First-principles data

CdMnSe2 (Cm) (biaxial ε_∥ = -0.8%, (001) plane) was studied in LDA (remark: doubtful), where its hole conductivity effective mass (directional harmonic mean) equals 0.673 m₀.
Within r2SCAN, Mg2PN3 (Cmc2_1) is found to have a hole conductivity effective mass (directional harmonic mean) of 1.161 m₀.
Within HISS, Lu2NiO4 (Fmmm) (remark: doubtful) is found to have a hole conductivity effective mass (directional harmonic mean) of 0.893 m₀.
Within r2SCAN, In2AsPS6 (Pmmn) (remark: doubtful) is found to have a hole conductivity effective mass (directional harmonic mean) of 0.792 m₀.
Within optB88-vdW, Ca2SiS4 (calcium thiosilicate) (P2_1/m) (using the Sr2SiS4 cell parameters) is found to have a hole conductivity effective mass (directional harmonic mean) of 0.851 m₀.
chalcopyrite silver aluminum telluride (biaxial ε_∥ = -3%, (100) plane) was studied in r2SCAN, where its hole conductivity effective mass (directional harmonic mean) equals 0.329 m₀, its strain energy equals 9.616 meV per atom and its mean biaxial stress (tension positive) equals -1.698 GPa.
Na2MgH4 (I4/mmm) was studied in AM05 (remark: doubtful), where its hole conductivity effective mass (directional harmonic mean) equals 0.982 m₀.
Within PBEsol, CsNaZnS2 (C2/c) (-3% strain applied along the [100] axis) is found to have a hole conductivity effective mass (directional harmonic mean) of 0.773 m₀, a strain energy of 1.075 meV per atom and a uniaxial normal stress (compression negative) of -0.401 GPa.
AgGaOS (P2_1/c) was studied in PBEsol, where its hole conductivity effective mass (directional harmonic mean) equals 0.994 m₀ and its 50th-percentile optical transition energy equals 5.442 eV.
CuAlTe2 (copper aluminum ditelluride) (I-42d) (-0.75% strain applied along the [001] axis) was studied in PBEsol+D3, where its hole conductivity effective mass (directional harmonic mean) equals 0.251 m₀.
C3H12GaN (R3m) was studied in HSE06+D3(BJ) (remark: doubtful), where its hole conductivity effective mass (directional harmonic mean) equals 2.160 m₀.
ordered Ba0.75Sr0.25PdTe (C2) ((010) biaxial strain, ε_∥ = +1.5%, ε_⊥ = 0) was studied in r2SCAN, where its hole conductivity effective mass (directional harmonic mean) equals 0.198 m₀, its strain energy equals 4.463 meV per atom and its mean biaxial stress (tension positive) equals 1.682 GPa.
Within r2SCAN+D3(BJ)-ATM, C3H5N9 (P-1) ((001) biaxial strain, ε_∥ = +3%, ε_⊥ = 0) is found to have a hole conductivity effective mass (directional harmonic mean) of 5.889 m₀, a strain energy of 2.645 meV per atom and a mean biaxial stress (tension positive) of 1.284 GPa.
Within PBEsol, Cd2AlBiO6 (R3) is found to have a hole conductivity effective mass (directional harmonic mean) of 1.904 m₀.
Within PBEsol, TlGeBiI6 (P312) is found to have a hole conductivity effective mass (directional harmonic mean) of 0.398 m₀, a Hill-averaged shear modulus G_H of 5.02 GPa, a polycrystalline Young's modulus (Hill) of 13.55 GPa, an elastic modulus C11 of 25.88 GPa and an elastic modulus C12 of 14.92 GPa.
Within LDA, Rb2NaNF6 (Fm-3m) (remark: doubtful) is found to have a hole conductivity effective mass (directional harmonic mean) of 6.183 m₀.
Within r2SCAN, trirutile magnesium tantalate (biaxial ε_∥ = -3%, (001) plane) is found to have a hole conductivity effective mass (directional harmonic mean) of 1.759 m₀, a strain energy of 23.88 meV per atom and a mean biaxial stress (tension positive) of -11.51 GPa.
CsSrBi (P4/nmm) (external pressure of 3 GPa) was studied in LDA, where its hole conductivity effective mass (directional harmonic mean) equals 0.585 m₀.
ZnAl3AsTe4 (P1) was studied in AK13, where its hole conductivity effective mass (directional harmonic mean) equals 0.470 m₀.
C5H5BrClN (Pca2_1) (external pressure of 1 GPa) was studied in PBEsol+D3 (remark: doubtful), where its hole conductivity effective mass (directional harmonic mean) equals 3.915 m₀.
ordered In0.25Ga0.75P (P3m1) was studied in LDA, where its hole conductivity effective mass (directional harmonic mean) equals 0.248 m₀.
Within PBEsol, CsNa2PO4 (I-42m) (using the CsNa2VO4 cell parameters) (remark: doubtful) is found to have a hole conductivity effective mass (directional harmonic mean) of 2.401 m₀.
Within vdW-DF-C09, GeMg3O4 (R-3m) (remark: doubtful) is found to have a hole conductivity effective mass (directional harmonic mean) of 2.908 m₀.
Al2NbVO8 (Pmma) (biaxial ε_∥ = +1.2%, (001) plane) was studied in r2SCAN, where its hole conductivity effective mass (directional harmonic mean) equals 1.550 m₀.